LDA run on FeCo2Ga (Fm-3m) finished: density of states within about 0.4 eV of the Fermi level = 0.723 states/eV per atom, spin polarisation near the Fermi level = -36.28 %, largest spin moment on one atom = 2.644 μB
SOGGA run on Co8Fe3Ru3Ni2 (Fmm2) (remark: doubtful: it includes the strain energy of another functional's geometry) finished: energy of mixing from Co4Fe3Ni and Co4Ru3Ni in the P-4m2 structure = 26.29 meV/atom
BEEF-vdW run on PbHfO3 (C2/m), (110) surface, 14.9 Å film finished: electron affinity = 2.54 eV
GGA-PBEsol run on LaYPd2 (P4/mmm), Ni substituting for Pd, 1 in 16 finished: density of states within about 0.4 eV of the Fermi level = 0.795 states/eV per atom
GGA-PBEsol run on Sr2Ni4GaGe (P21/m) finished: formation energy = -0.39 eV/atom
HSE06 run on Pd2Ag7 (P-31m), In at the Ag position (next to 10 Ag and 2 Pd), sublattice concentration 1/21 (remark: doubtful) finished: density of states within about 0.4 eV of the Fermi level = 0.314 states/eV per atom
r²SCAN run on Heusler TiCo2Al (Fm-3m), Zr substituting for Ti, 1 in 8 finished: density of states within about 0.4 eV of the Fermi level = 0.356 states/eV per atom, spin polarisation near the Fermi level = 81.72 %, net spin moment of the cell = 8 μB, largest spin moment on one atom = 0.825 μB
SevenNet-l3i5 (machine-learned potential) run on CaNiCuSi2 (I-4m2), neutral Cu vacancy, 25-atom simulation cell, with respect to the elemental phases finished: formation energy = 0.76 eV
GGA-PBEsol run on Cs2Ag2HfSe4 (C222), neutral Cs vacancy, 36-atom simulation cell, with respect to the elemental phases finished: formation energy = 3.10 eV
r²SCAN+D3(BJ) run on MoPt9Cu2 (P4/mmm), neutral Pt vacancy (site 1 of 4), 48-atom simulation cell, with respect to the elemental phases finished: formation energy = 1.51 eV
HSE06 run on YSc4AlN6 (Cm), S at the N position (next to 1 Al, 3 Sc and 2 Y), sublattice concentration 1/12 finished: calculated widest gap near the Fermi level = 1.141 eV, calculated gap between filled and empty levels = 0.000 eV
HSE06 run on Sc3GeTe2 (C2/c), Si substituting for Ge, 1 in 6 (remark: doubtful: it includes the strain energy of another functional's geometry) finished: substitution energy = 0.31 eV
HSE06 run on SnSi3CGe3 (Pmm2), B at the C position, sublattice concentration 1/4 finished: density of states within about 0.4 eV of the Fermi level = 0.066 states/eV per atom
r²SCAN run on SrCa2Zn3 (P4/mmm), (110)-oriented surface, d_slab = 10.4 Å finished: work function = 2.99 eV
MS0 run on YZrAs (P4/nmm), (100)-oriented surface, d_slab = 8.1 Å finished: density of states within about 0.2 eV of the Fermi level = 1.103 states/eV per atom
r²SCAN run on Hf3Sc3Ru4Ni2 (I4/mmm) finished: calculated band gap = 0.00 eV
r²SCAN+SOC run on TiRu2Pt2Al3 (P4mm), (110)-oriented surface, d_slab = 10.9 Å finished: density of states within about 0.2 eV of the Fermi level = 0.417 states/eV per atom
HSE06 run on Cs3VO2S2 (Imm2) finished: calculated smallest direct gap = 3.443 eV
MACE-MPA-0 (machine-learned potential) run on ZrTi5Pt4Ni2 (Pm) finished: volume = 16.1 Å³/atom
rev-vdW-DF2 run on RhAl8 (I4/mmm), (110)-oriented surface, d_slab = 11.9 Å finished: work function = 4.71 eV
HSE06 run on Zn2TaN3 (Cmc21), (100) surface, 14.6 Å film finished: mean distance to the nearest neighbour = 1.941 Å, distance between the film's outermost nuclei = 12.92 Å, shortest distance between two atoms = 1.877 Å
r²SCAN run on La8Ru3Pt2 (P-1), neutral Pt-on-La antisite (site 2 of 4), 26-atom cell finished: mean outward shift of the defect site's first shell of neighbours = -0.241 Å, largest shift of a host atom = 0.533 Å
r²SCAN+D3(BJ)-ATM run on Li3IrO4 (P-1), Na substituting for Li (site 1 of 2), 1 in 18 finished: calculated widest gap near the Fermi level = 0.832 eV, calculated gap between filled and empty levels = 0.832 eV
GGA-PBEsol run on Pt4Pd4Zn (I4/mmm), (110) surface, 5.8 Å film finished: work function = 5.30 eV
r²SCAN+rVV10 run on Ga3BNAs3 (P1) finished: density of states within about 0.4 eV of the Fermi level = 0.072 states/eV per atom
HSE06 run on IrNiSi (P4/nmm), (001)-oriented surface, d_slab = 11.9 Å finished: density of states within about 0.2 eV of the Fermi level = 0.412 states/eV per atom
r²SCAN+rVV10 run on RuIr (P-3m1), (10-10)-oriented surface, d_slab = 9.4 Å finished: work function = 5.22 eV
RS-DDH run on silver hexafluorotitanate (P-31m), Mn at the Ag position, sublattice concentration 1/6 finished: calculated widest gap near the Fermi level = 3.439 eV, calculated gap between filled and empty levels = 0.604 eV, net spin moment of the cell = 4 μB, largest spin moment on one atom = 4.661 μB
r²SCAN run on LaCrS3 (Pnma), (010) surface, 5.7 Å film finished: calculated band gap = 0.37 eV
r²SCAN run on Ru5CuAl6 (Immm) finished: lattice constant a = 4.192 Å, lattice constant b = 6.030 Å, lattice constant c = 12.53 Å
r²SCAN run on CaMg2AsSb (P3m1) finished: volume = 25.8 Å³/atom
MS0 run on InGaAl8N10 (P4/m) finished: hole mass (harmonic mean over directions) = 1.623 m_e, energy of mixing from GaAl4N5 and InAl4N5 in the I4/m structure = 11.84 meV/atom